r2SCAN+rVV10 gives (Er, Ta) co-doped rutile TiO2 with 1 Er and 1 Ta on Ti sites in 16 formula units (stress-free Cm structure, most stable atomic arrangement found, ideal rutile cell setting (a ≤ b)) (remark: not checked against measurements; the rutile cell can't hold a distortion that may lower it; functionals disagree on how polar it is; the cell is polar, so this may be a frozen ferroelectric's response; undoped rutile TiO2 comes out much too soft; includes local shifts around the defects) an ionic polarization from formal charges of 7.2 μC/cm².
LDA predicts that perovskite-type CaTiO3 in which indium replaces 1 of the titanium atoms and fluorine replaces 1 of the oxygen atoms in 8 formula units (most favorable arrangement found, cell and ions relaxed, space group P1, referred to pseudo-cubic axes a ≤ b ≤ c) (remark: not checked against measurements; functionals disagree on how polar it is; the cell is polar, so this may be a frozen ferroelectric's response; includes local shifts around the defects) has an ionic polarization from formal charges of 3.9 μC/cm².